Computed values

a-SiO2 with 4.1 F atoms/nm², etch step (*O)3SiF + HF(g) + NH3(g) → (*O)2SiF2 + *OH + NH3(g) (HF breaking the Si-O back bond, with NH3 as the proton's relay), attack on the 1.64 Å bond of the Si with pre-reaction bonds to F (1.56 Å) and O (1.61, 1.62, 1.64 Å), in a cell of 1.45 nm² / rev-vdW-DF2//r2SCAN+rVV10 (remark: r2SCAN+rVV10 missed its lab check on barriers; one patch of a glass that a learned potential made; one site of one small amorphous model; the surface is metastable, as it has a lower form) / E_a (from the adsorbed state) 0.41 eV / transition-state energy relative to the separated reactants -0.86 eV / ΔE‡_rev (adsorbed products → TS) 1.15 eV / overall activation barrier including desorption (largest uphill energy difference from any state to a later one) 0.83 eV